Calculated properties

| crystal | space group | method | volume [Å³ per atom] |
|---|---|---|---|
| orthorhombic Ru5Al6 | Immm | r2SCAN+rVV10 | 14.2 |